AgAlP2S6 in C2, #5 by r²SCAN and r²SCAN+rVV10 (remark: signs depend on the cell's orientation) => ionic part of the EO coefficient r61 0.18 pm/V, ionic part of the EO coefficient r12 0.16 pm/V, ionic part of the EO coefficient r22 -0.13 pm/V, ionic part of the EO coefficient r32 0.39 pm/V, ionic part of the EO coefficient r43 0.03 pm/V, ionic part of the EO coefficient r52 0.01 pm/V
Mg3MoN4 in Pmn2_1, #31 by r2SCAN (remark: signs depend on the cell's orientation) => ionic part of the EO coefficient r13 -0.08 pm/V, ionic part of the EO coefficient r51 -0.01 pm/V, ionic part of the EO coefficient r42 0.20 pm/V, ionic part of the EO coefficient r23 0.27 pm/V, ionic part of the EO coefficient r33 -0.84 pm/V
MoN2 in P-6m2, #187 by r2SCAN (remark: signs depend on the cell's orientation) => ionic part of the EO coefficient r22 -0.01 pm/V
MgGa2O4 in R3m, #160 by r2SCAN (remark: signs depend on the cell's orientation) => ionic part of the EO coefficient r33 -0.27 pm/V, ionic part of the EO coefficient r22 -0.32 pm/V, ionic part of the EO coefficient r51 0.27 pm/V, ionic part of the EO coefficient r13 0.04 pm/V